the breaking of the Ga-As bond in a cluster model of GaAs, Ga(OH)2(H2O)-AsH2, on reaction with HF in the aqueous phase (no extra explicit H2O, [etchant] = 1 M, pathway where the new group coordinates to the metal first) was studied in ωB97M-V/SMD//B3LYP-D4 (remark: this method missed its lab check; the vibrations don't confirm a saddle; includes the metal's uptake of water; the metal may hold too few waters), where its electronic energy of the third transition state relative to the separated reactants (Ga-As breaks) equals -48.9 kJ/mol.

an N dangling bond (backed by three Ga) with added OH near the interface of Si3N4 on the polar faces of GaN (1.0 Å deep in GaN, interface 2, N-face (000-1) GaN/Si3N4) was studied in HISS (remark: one site in one model; shallow levels aren't counted; a lower structure may be missing; a nearby site is lower; a lower state of another sort isn't counted; its depth differs with its charge), where its stable charge with the Fermi level at the VBM of GaN equals 1 e and its stable charge with the Fermi level at the CBM of GaN equals 0.00 e.

Within DD-PBE0, a-In-Sn-O (In:Sn = 9:1) containing an H_i defect (number of atoms: 153, sample index: 2, Fermi level: CBM, reference: ½H2) (remark: a learned potential made the glass; not checked against measurements) is found to have a formation energy at the most stable site (charge +1) of -1.37 eV, a formation energy at the most stable site (charge -1, counting only the hydride at -1) of 0.86 eV and a formation energy at the most stable site (charge -1, as a hydroxyl beside two trapped electrons) of 0.35 eV.

Ni in place of one Mo atom 0.7 Å below the Mo(111) surface was studied in RPBE on rescaled rev-vdW-DF2 geometries (remark: the same calculation in rev-vdW-DF2 missed its lab check on pure metals), where its substitution energy (Ni taken from ferromagnetic solid Ni, Mo returned to solid Mo) equals -0.06 eV and its segregation energy (from the like site 5.2 Å deep, negative if this site is favored) equals -1.05 eV.

Within LAK on r2SCAN geometries, a Ga atom (bonded to 4 O at 1.83 to 1.86 Å) in amorphous Ga-Zn oxide (Ga:Zn = 2:1) (defect-free, quenched sample 6) (remark: such values missed their lab check; a learned potential made the glass) is found to have a quadrupole coupling C_Q of ⁷¹Ga of 18.1 MHz.

A nearest-neighbor S(C)–S(C) pair in C (No. 227) (charge -1, spin 1/2, about Cs symmetry, nucleus: C with 3 C at 1.50 to 1.52 Å and 1 S at 1.78 Å, 1.78 Å from the atom with the most spin, mean of 2 alike) was studied in DFT-HSE06, where its isotropic ¹³C hyperfine coupling a equals 20.1 MHz, its axial ¹³C hyperfine coupling b (A∥ = a + 2b) equals 3.54 MHz, its net spin on the atom (in its Voronoi cell) equals 0.036 electrons, its net s spin on the atom (in its PAW sphere) equals 0.003 electrons and its net p spin on the atom (in its PAW sphere) equals 0.013 electrons.

SiH3N(CH3)2(ads) → N(CH3)2(ads) + SiH3(ads) on Si-terminated MoSi2(112) (tetragonal phase) precovered with 8.1×10¹⁴ CO per cm² (supercell area of 1.24 nm²) was studied in optB88-vdW//rev-vdW-DF2 (remark: the same calculation in rev-vdW-DF2 missed its lab check on clean surfaces' barriers; the surface itself rearranges; the layer rearranges into a lower form than its reference; the layer has a lower arrangement that the search missed; counts from the reactant's rearranged layer; the top may be too high, as its layer is in a higher form than the reactant's; may include a further rebuilding of the surface), where its activation barrier from the adsorbed reactant equals 2.75 eV.

Within B3LYP-D4/C-PCM, the first transition state in the aqueous cleavage of the Si-O bond of Si(OSiH3)2F-OSiH3 (a cluster model of SiO2) by water (helped by acetic acid) (3 further explicit waters, etchant at 1 mol/L, associative path; at this point: Si-O forms) is found to have a Si-O distance (bond to the leaving group) of 1.621 Å, a magnitude of the imaginary frequency of 132 cm-1, a Si-O distance (forming bond) of 2.337 Å and an angle between the forming bond and the bond to the leaving group of 82 degrees.

the intermediate in the aqueous cleavage of the Si-Si bond of Si(OH)3-SiH2CH3 (a cluster model of carbon-doped silicon) by HF2⁻ (3 further explicit waters, etchant at 1 mol/L, associative path; at this point: adduct) was studied in B3LYP-D4/C-PCM, where its Si-Si distance (bond to the leaving group) equals 2.347 Å, its Si-F distance (new bond) equals 1.797 Å and its angle between the new bond and the bond to the leaving group equals 88 degrees.

Within DFT-r2SCAN, an ordered alloy with Au on 1 of 16 W sites in W (No. 229) (neutral W15Au supercell, space group Pm-3m, uniaxial tension along [100], transverse stresses relaxed) is found to have a true tensile stress (at 15% tensile strain) of 22.5 GPa, a true tensile stress (at 16.3% tensile strain) of 22.7 GPa, a true tensile stress (at 17.5% tensile strain) of 22.6 GPa, a true tensile stress (at 18.1% tensile strain) of 21.9 GPa, a true tensile stress (at 18.8% tensile strain) of 20.6 GPa and a true tensile stress (at 20% tensile strain) of 17.7 GPa.

Within optB88-vdW//rev-vdW-DF2, the reaction H2* → 2 H* on Al/Co-terminated CoAl(110) precovered with 14.3 Al per nm² (supercell area of 0.91 nm²) (remark: the same calculation in rev-vdW-DF2 missed its lab check on clean surfaces' barriers) is found to have a reverse activation barrier from the separately adsorbed products of 1.60 eV and an energy of the transition state relative to the gas-phase reactant of 0.63 eV.

Within r2SCAN on HSE06 geometries, Ga on Zr's site next to Ge on Zr's site in monoclinic ZrO2 (P21/c) (charge 0, spin 1/2, about C1 symmetry, nucleus: Ge with 6 O at 1.87 to 2.00 Å, part of the defect, 1.88 Å from the atom with the most spin) (remark: a lower, rearranged state exists) is found to have a quadrupole coupling eQVzz/h of ⁷³Ge of -10.8 MHz and a net spin on the atom (in its Voronoi cell) of -0.008 electrons.